LiCaCuGeS4 (space group Pc, monoclinic), (010) surface by r²SCAN => ionization potential 5.43 eV
YTh2H6 (space group Cmmm, orthorhombic) by r²SCAN => mass density 7.91 g/cm³, energy above the lowest-energy combination of other phases 0 meV atom⁻¹, cohesive energy per atom 3.99 eV atom⁻¹, DOS(EF) 0.18 per eV per atom
Nd4Cd15S21 (space group P31m, trigonal) by r²SCAN with the gap of HSE06, with independent particles => k_film(193 nm) 1.32, film n at 193 nm 2.47
Sc4Nb5C4N5 (space group P-3m1, trigonal) by r²SCAN => intrinsic resistivity at 300 K 73.6 uOhm cm